Simulation summary

Hg2Zn8SeS5Te4 in R3m by DFT-PBEsol -> max. Γ phonon freq. (computed cell) 324.1 1/cm
zinc-blende SiGe by DFT-r2SCAN -> max. Γ phonon freq. (computed cell) 414.8 1/cm, mixing energy relative to Si and Ge in the Fd-3m structure 13.78 meV/atom
Li4GeS2O2 in Cmcm by DFT-PBE -> max. Γ phonon freq. (computed cell) 641.5 1/cm
Sn3PbSSe2Te in Pmmm by DFT (LDA) -> max. Γ phonon freq. (computed cell) 160.4 1/cm
CsRbH4P2O8 in Pm by DFT-PBE -> max. Γ phonon freq. (computed cell) 2810 1/cm
HfGeSnSiO8 in I-4m2 by MACE-MPA-0+D3(BJ) (machine-learned potential) -> max. Γ phonon freq. (computed cell) 968.9 1/cm
ZrTi3S7O in Cm by SevenNet-0+D3(BJ) (machine-learned potential) -> max. Γ phonon freq. (computed cell) 705.4 1/cm
Tl2Ga2SeTeS2 in Pma2 by PET-OMAD-S (machine-learned potential) -> max. Γ phonon freq. (computed cell) 338.2 1/cm
Ge2SnSiO8 in P1 by SevenNet-l3i5 (machine-learned potential) -> max. Γ phonon freq. (computed cell) 961.8 1/cm, ΔE_mix vs. C2 GeSiO4 and C2 GeSnO4 -0.207 meV/atom
Hg4Te3S in P-43m by PBEsol+D3(BJ) -> max. Γ phonon freq. (computed cell) 234.3 1/cm, ΔE_mix vs. F-43m HgTe and F-43m HgS 21.24 meV/atom
tetragonal CaTiO3 perovskite by DFT-PBEsol -> max. Γ phonon freq. (computed cell) 827.1 1/cm
A15 Ta3Sn by DFT-PBE -> max. Γ phonon freq. (computed cell) 188.1 1/cm
Cd2Sn2As3P in C2 by DFT (LDA) -> max. Γ phonon freq. (computed cell) 318.6 1/cm, ΔE_mix vs. I-42d CdSnAs2 and I-42d CdSnP2 1.153 meV/atom
LiI in Fm-3m by DFT-PBE -> max. Γ phonon freq. (computed cell) 130.7 1/cm
Ti4SnGeO12 in C222 by SevenNet-l3i5 (machine-learned potential) -> max. Γ phonon freq. (computed cell) 957.7 1/cm
Y3InAlN5 in Imm2 by SevenNet-l3i5 (machine-learned potential) -> max. Γ phonon freq. (computed cell) 624.1 1/cm
KNaTeO3 in P3 by MACE-MPA-0 (machine-learned potential) -> max. Γ phonon freq. (computed cell) 717.3 1/cm
Ag10P2S8ICl3 in Cm by MACE-MPA-0 (machine-learned potential) -> max. Γ phonon freq. (computed cell) 474.6 1/cm, ΔE_mix vs. Amm2 Ag5PS4Cl2 and Amm2 Ag5PS4I2 1.11 meV/atom
AlIn2GaTe4 in I222 by DFT-PBEsol -> max. Γ phonon freq. (computed cell) 198.1 1/cm
ZnCdGe2P4 in I-4 by DFT-r2SCAN -> max. Γ phonon freq. (computed cell) 394.5 1/cm, ΔE_mix vs. I-42d CdGeP2 and I-42d ZnGeP2 12.63 meV/atom
GaAlAsP in I212121 by DFT-PBEsol -> max. Γ phonon freq. (computed cell) 428.6 1/cm, ΔE_mix vs. P-4m2 GaAlP2 and P-4m2 GaAlAs2 3.269 meV/atom
BaSrHfTiO6 in I-4 by SevenNet-0 (machine-learned potential) -> max. Γ phonon freq. (computed cell) 784.0 1/cm
AlGaSb2 in P-4m2 by DFT (LDA) -> max. Γ phonon freq. (computed cell) 334.4 1/cm, ΔE_mix vs. F-43m GaSb and F-43m AlSb 3.572 meV/atom
HfZrNb3CN4 in Imm2 by SevenNet-0 (machine-learned potential) -> max. Γ phonon freq. (computed cell) 518.3 1/cm